freestanding (100)-oriented HfO$_{2}$ thin film 6 cation layers thick, cut from the ferroelectric orthorhombic Pca2_1 phase, polar axis [001], H$_{2}$O-covered surfaces (4 H$_{2}$O/25 Å² each) by PBEsol on r²SCAN+rVV10 geometries (remark: not checked against measurements; some molecules are loosely bound and turn easily; sensitive to the arrangement of H) => vacuum-level difference ΔE$_{vac}$ between the two sides (absolute value) 0.00 eV
unsupported (001) nanosheet comprising 5 cationic layers of antipolar Pbca-Hf$_{0.5}$Zr$_{0.5}$O$_{2}$, Miller indices referred to a 10.0 × 5.2 × 5.1 Å cell, alternating Hf and Zr planes, clean surface by LDA on r²SCAN+rVV10 geometries (remark: not checked against measurements) => surface formation energy (mean of both faces) 2.02 J m⁻², total energy relative to the bulk m-phase (P21/c) 689.8 meV per cation, polymorph energy of the bulk from which the slab was cut, measured from the monoclinic (P21/c) bulk 27.2 meV per cation, vacuum-level difference ΔE$_{vac}$ between the two sides (absolute value) 0.00 eV
Pd(111) with one Pd atom 2.3 Å below the surface replaced by Si by r²SCAN+rVV10 on rescaled rev-vdW-DF2 geometries (remark: the same calculation in rev-vdW-DF2 missed its lab check on pure metals) => energy to replace one palladium atom with silicon using the elemental solids as reservoirs -2.08 eV, impurity segregation energy, E(this site) − E(same site type 4.5 Å deep) -0.08 eV
bare (111)-oriented copper surface, surface Cu atom (bonded to 9 Cu, and to N of the adsorbate; 0.2 Å above the adsorbate-free surface's top heavy atom; one of 2 alike) beside the adsorbed product of the step SiMe3(NMe2) → SiMe3* + NMe2*, surface coverage 1.14 nm⁻² by r²SCAN+rVV10 (remark: the product may have lower forms) => smallest bonded Cu–Cu distance 2.52 Å, largest bond length d(Cu–Cu) 2.61 Å, copper–nitrogen bond distance to the adsorbate 2.02 Å
bixbyite-type In$_{2}$O$_{3}$(111) prehydroxylated with 3.4 OH/nm² in bridge sites, after uptake of 3.4 HCl/nm², 1.78 nm^2 surface supercell by r²SCAN+rVV10 (remark: a rebuilt layer, which a real surface needn't reach) => E$_{HOMO}$ of the slab's top half (vs. vacuum level) -7.30 eV, E$_{LUMO}$ − E$_{vac}$ for the upper half of the slab -5.37 eV
W_3 cluster on the clean TaC(100) surface, lowest-energy isomer identified, without surface reaction by RPBE (remark: the same calculation in r2SCAN+rVV10 missed its lab check) => per-atom dissociation energy of the supported cluster into isolated adatoms 1.46 eV, detachment energy of one atom to an isolated adatom 2.00 eV, ΔE per atom relative to bulk metal 2.33 eV, mean adsorption energy per atom relative to free atoms (positive = exothermic) 5.33 eV
reaction Pt(MeCp)(CH3)2* → Pt(CH3)2* + (MeCp)* on Si-terminated PtSi(011) (axes b < a < c) by harmonic transition-state theory on RPBE//rev-vdW-DF2 (remark: the barrier may be far too high, as the path may not begin at the reactant's lowest pose) => log10 of the rate constant of the forward reaction in s⁻¹ at 200 °C 9.3, log10 of the rate constant of the forward reaction in s⁻¹ at 300 °C 9.9, log10 of the rate constant of the forward reaction in s⁻¹ at 400 °C 10.4
amorphous In-Zn oxide (In:Zn = 5:1), O atom (bonded to 3 In and 1 Zn at 2.08 to 2.35 Å), defect-free, quenched sample 2 by r²SCAN with semicore states (remark: such values missed their lab check; a learned potential made the glass; the sign means little, as η is near 1) => nuclear quadrupole coupling constant C_Q of ¹⁷O 2.25 MHz
sinoite (disilicon dinitride oxide), silicon–oxygen divacancy (V$_{Si}$–V$_{O}$), q = 0, S = 1, approximate C1 symmetry by hybrid DFT (HSE06) (remark: the ground state is unsure) => N↑ − N↓ summed over all N atoms 1.92 electrons, N↑ − N↓ summed over all O atoms 0.02 electrons, N↑ − N↓ summed over all Si atoms 0.06 electrons
surface reaction cyclo[C(C)CHCHC(CC)CHCH](ads) → cyclo[C(C)CCHC(CC)CHCH](ads) + H(ads) on Ru(0001) by rev-vdW-DF2 => r(C···H) of the scissile bond in the transition structure 1.66 Å, imaginary frequency of the transition state (magnitude, rigid slab) 861 cm^-1, transition-state net Bader charge of the adsorbate -1.57 e, ZPE correction to E$_{a}$,fwd -0.20 eV
ligand-exchange pathway from Ga(CH$_{3}$)$_{3}$ + AlH$_{3}$ to GaH(CH$_{3}$)$_{2}$ + AlH$_{2}$(CH$_{3}$) in the gas phase by ωB97X-D3(BJ) => new Ga–H bond length in the first product 1.58 Å, Mayer bond order of the new Ga-H bond in the first product 0.94, Hirshfeld charge of Ga in the first product 0.47 e, newly formed Al–C bond distance in product 2 1.95 Å, MBO(Al–C) for the new bond in the second product 1.07, charge on the aluminum centre in the second product by Hirshfeld partitioning 0.52 e
gas-phase reaction SiCl3(SH) → SiCl3 + SH by CCSD(T)//PBE0-D3(BJ) (remark: not checked against measurements) => bond dissociation enthalpy, ΔH_298 370.8 kJ mol⁻¹